First-principles data

otherwise H-covered Si(001)-2×1, band of the Ge-Cl stretch of Cl bonded to Ge (one mode per cell) at the reacting site before the step Cl* + H* → HCl(g) (with one atom from each of two neighbouring top atoms that aren't dimerised (GeH-Cl and GeH-H); each site atom also has an outer H), 2.4 nm² cell; r2SCAN+rVV10 (remark: not checked against measurements; this method's intensities are noisy on Si and Ge, and weak ones by twofold or more); integrated IR absorption intensity per cell, polarised along the surface normal: 18 km/mol
a 3-layer stack of InSe in AbbA CaaC AbbA stacking, sites lettered from the bottom, anions in capitals, doped by two symmetric gates, carriers at 300 K, atoms held fixed; LDA (remark: not checked against measurements); carrier density in layer 1 from the bottom normalized to the total of 1×10¹³ electrons/cm²: 0.33; carrier density in layer 2 from the bottom normalized to the total of 1×10¹³ electrons/cm²: 0.34; carrier density in layer 3 from the bottom normalized to the total of 1×10¹³ electrons/cm²: 0.33; carrier density in layer 1 from the bottom normalized to the total of 3×10¹³ electrons/cm²: 0.33; carrier density in layer 2 from the bottom normalized to the total of 3×10¹³ electrons/cm²: 0.33; carrier density in layer 3 from the bottom normalized to the total of 3×10¹³ electrons/cm²: 0.33
substitutional Ni on the Pt site in freestanding 1T-PtSe2 monolayer; r2SCAN+rVV10; preferred charge state when the Fermi level lies at the middle of the band gap: 0.00 e
W native oxide, modeled as a-WO3 with 4.1 OH/nm², reaction O-H* + HfCp2Me2 → O-Hf(C5H5)Me2* + CpH (HfCp2Me2 = bis(cyclopentadienyl)dimethylhafnium), surface cell area 1.46 nm²; optB88-vdW//r2SCAN+rVV10 (remark: r2SCAN+rVV10 missed its lab check on barriers; a higher saddle may lie on the way; an unconfirmed saddle; one patch of a glass that a learned potential made); energy barrier with respect to the adsorbed state: 1.17 eV; ΔE‡ relative to the separated reactants: 0.07 eV